Calculated properties

[r2SCAN] Sc3CoIn2 (P4/mmm), (110) surface, 6.7 Å film: mean nearest-neighbour (NN) spacing = 2.891 Å, height difference between the highest and lowest nuclei in the film = 4.780 Å, minimum distance between any two atoms = 2.563 Å
[r2SCAN] orthorhombic HfZr2Rh3 (#71), (010) slab, thickness t = 8.7 Å: mean nearest-neighbour (NN) spacing = 2.654 Å, height difference between the highest and lowest nuclei in the film = 6.485 Å, minimum distance between any two atoms = 2.629 Å
[r2SCAN] monoclinic CoCu2Al4 (#12), (110) slab, thickness t = 7.9 Å: mean nearest-neighbour (NN) spacing = 2.422 Å, height difference between the highest and lowest nuclei in the film = 6.765 Å, minimum distance between any two atoms = 2.303 Å
[r2SCAN] hexagonal Sc2RhGa3 (#194), (10-10) slab, thickness t = 9.1 Å: mean nearest-neighbour (NN) spacing = 2.689 Å, height difference between the highest and lowest nuclei in the film = 7.919 Å, minimum distance between any two atoms = 2.547 Å
[PBEsol] CaZnPb, slab model of the (10-10) surface, around 12 angstroms thick, outermost zinc swapped out for gallium: mean nearest-neighbour (NN) spacing = 2.933 Å, thickness excluding van der Waals radii = 11.22 Å, first-neighbor distance from a substitutional site to the film's host atoms = 2.906 Å
[r2SCAN] orthorhombic RuNi5Al6 (#65), (010) slab, thickness t = 18.4 Å: mean nearest-neighbour (NN) spacing = 2.463 Å, height difference between the highest and lowest nuclei in the film = 16.57 Å, minimum distance between any two atoms = 2.407 Å
[HSE06] tetragonal Na4InBr5 (#87), (100) slab, thickness t = 4.8 Å: mean nearest-neighbour (NN) spacing = 2.877 Å, height difference between the highest and lowest nuclei in the film = 4.109 Å, minimum distance between any two atoms = 2.791 Å
[r2SCAN] orthorhombic Ag4Cu (#47), (110) slab, thickness t = 4.5 Å: mean nearest-neighbour (NN) spacing = 2.731 Å, height difference between the highest and lowest nuclei in the film = 2.449 Å, minimum distance between any two atoms = 2.501 Å
[r2SCAN] Ca2Ni2Zn (Immm), (100) surface, 6.1 Å film: mean nearest-neighbour (NN) spacing = 2.561 Å, height difference between the highest and lowest nuclei in the film = 4.494 Å, minimum distance between any two atoms = 2.262 Å
[r2SCAN] rhombohedral Sc2Pd4ZnIn (#166), (10-10) slab, thickness t = 3.9 Å: mean nearest-neighbour (NN) spacing = 2.585 Å, height difference between the highest and lowest nuclei in the film = 2.941 Å, minimum distance between any two atoms = 2.429 Å
[r2SCAN] tetragonal PdCu8 (#139), (100) slab, thickness t = 15.3 Å: mean nearest-neighbour (NN) spacing = 2.493 Å, height difference between the highest and lowest nuclei in the film = 13.89 Å, minimum distance between any two atoms = 2.427 Å
[HSE06] tetragonal YAgS2 (#113), (001) slab, thickness t = 4.1 Å: mean nearest-neighbour (NN) spacing = 2.625 Å, height difference between the highest and lowest nuclei in the film = 2.477 Å, minimum distance between any two atoms = 2.625 Å
[r2SCAN] tetragonal LaPdGe2Si (#107), (100) slab, thickness t = 6.7 Å: mean nearest-neighbour (NN) spacing = 2.603 Å, height difference between the highest and lowest nuclei in the film = 4.739 Å, minimum distance between any two atoms = 2.397 Å
[HSE06+D3] rhombohedral tin diselenide (SnSe2) (#166), 2D sheet, thickness 1 layer: mean nearest-neighbour (NN) spacing = 2.700 Å, thickness excluding van der Waals radii = 3.131 Å, unit-cell parameter a = 3.810 Å
[HSE06] orthorhombic BaSrMgAs2 (#36), (010) slab, thickness t = 17.3 Å: mean nearest-neighbour (NN) spacing = 2.862 Å, height difference between the highest and lowest nuclei in the film = 15.30 Å, minimum distance between any two atoms = 2.585 Å
[r2SCAN] orthorhombic MnFe3PtPd (#25), (110) slab, thickness t = 4.3 Å: mean nearest-neighbour (NN) spacing = 2.515 Å, height difference between the highest and lowest nuclei in the film = 2.887 Å, minimum distance between any two atoms = 2.396 Å